Calculated properties

Task: estimate the HSE06 hybrid DFT result for N on O's site next to a vacancy of O in monoclinic HfO2 [P21/c] (on the O site with 4 Hf neighbours at a mean 2.20 Å and the O site with 3 Hf neighbours at a mean 2.08 Å, net spin 1 μB at charge 0 and 0 μB at charge -1, in a metastable form at charge -1) (remark: such values missed their lab check).
Answer: ΔE_rel at q = 0, initial geometry q = -1 1.04 eV, Huang–Rhys factor on the q = 0 potential energy surface, starting from the q = -1 structure 34, effective phonon energy at charge 0, 0/-1 configuration coordinate 24 meV, ΔE_rel at q = -1, initial geometry q = 0 0.96 eV, Huang–Rhys factor on the q = -1 potential energy surface, starting from the q = 0 structure 32 and effective phonon energy at charge -1, 0/-1 configuration coordinate 23 meV